DFT results

According to LDA, a parallel bilayer of MoSi2N4 midway between AbBcBbA BcCaCcB and AbBcBbA CaAbAaC stacking (under a vertical pressure of 4 GPa, sites lettered from the bottom, anions in capitals) (remark: not checked against measurements) has an energy (enthalpy) relative to AbBcBbA BcCaCcB stacking of 25.27 meV per unit cell and a vertical separation between the closest atomic planes of neighboring layers of 2.765 Å.